Simulation summary

Q: What does r2SCAN give for an O atom (bonded to 1 In, 2 Ga and 1 Zn; 2.90 Å from the defect) at an O vacancy (charge +2; the missing O was bonded to 1 In, 1 Ga and 1 Zn; nearest metals Zn at 2.0 Å, Ga at 2.3 Å, In at 2.5 Å, Ga at 3.1 Å and Ga at 3.3 Å) in amorphous InGaZnO4 (remark: not checked against measurements; a learned potential made the glass; without the cell's charged background, about 0.2 eV higher per unit of positive charge; with the core hole its sign may differ)?
A: The initial-state O 1s core-level shift (CLS) from the mean O binding energy in the defect-free film is 0.58 eV and the O 1s binding energy shift in the initial-state approximation, relative to the same atom without the defect is 0.03 eV.